r2SCAN gives Pt2Pd2GeSi3 in Pm a ΔEf of -0.6 eV atom⁻¹.
r2SCAN gives the (110) surface plane of B2 cobalt monoaluminide in Pm-3m (4.0 Å film) an E_vac − EF of 4.8 eV.
Experimentally, bulk SnSe2 (trigonal, P-3m1) has a band gap of 0.97 eV. HSEsol predicts that a 2D sheet of 1T-stannic selenide in P-3m1 (5 layers) has a calculated bandgap of 1.1 eV.
PBEsol predicts that Mg₂CdZn₃O₆ in P31m has a calculated density of 5.045 g/cm^3, an avg. NN distance rNN of 1.980 Å, a lattice constant a of 5.732 Å, a lattice constant c of 5.242 Å, an average distance between Cd and its 4 nearest neighbours of 2.181 Å and an average distance between Mg and its 4 nearest neighbours of 1.954 Å.
PBEsol gives the (10-10) surface plane of Zr₂CAl MAX phase (11.4 Å film) a density of electronic states g(E) within roughly 0.2 eV on either side of the Fermi level of 0.616 states/eV per atom.
GLLB-SC predicts that TiSn₂S₆ in C2/m has a harmonic mean of the directional hole effective masses of 0.548 mₑ.
r2SCAN gives the (100) surface plane of CaBe2Ge2-type ThNi₂P₂ (10.2 Å film) a density of electronic states g(E) within roughly 0.2 eV on either side of the Fermi level of 0.505 states/eV per atom.
PBE predicts that Hf₂Co₃GeSi₃ in Amm2 has a density of electronic states g(E) within roughly 0.4 eV on either side of the Fermi level of 0.638 states/eV per atom.
r2SCAN gives the (11-20) surface of In2PAs in R3m (4.2 Å film) a calculated bandgap of 2.0 eV.
revTPSS predicts that RhCu₂Ag in P2/m has a density of electronic states g(E) within roughly 0.4 eV on either side of the Fermi level of 0.672 states/eV per atom.
LDA gives neutral antisite rubidium on the potassium sublattice in ordered Rb₀.₅K₀.₅Br₀.₅I₀.₅ in R3m (28-atom cell, from the pure elements) an E_f of 0.0 eV.
PBEsol gives Ga₃Al₃As₂P₄ in Cm (remark: doubtful) an electron effective mass of 0.35 mₑ.
PBE+D3(BJ) gives neutral hydrogen at an interstitial site in NbWS₃Se in P3m1 (24-atom cell) a density of electronic states g(E) within roughly 0.4 eV on either side of the Fermi level of 0.289 states/eV per atom.
PBEsol gives the (010) surface plane of TiTaSi₄ in Amm2 (5.3 Å film) a density of electronic states g(E) within roughly 0.2 eV on either side of the Fermi level of 0.639 states/eV per atom.
r2SCAN predicts that indium on the germanium site (site 3 of 3) in ordered Ge₁.₅Si₁.₅N₄ in Cc (1 in 6) (remark: doubtful) has a total spin magnetic moment of the cell of 0.000 Bohr magnetons and a maximum local spin moment of 0.000 Bohr magnetons.
r2SCAN gives Ge substituting for In in TlInP2 in Cm (under -2% of biaxial strain in the (11-20) plane ({110} on the underlying cubic axes), 1 in 9) a ΔE_sub of 1.4 eV.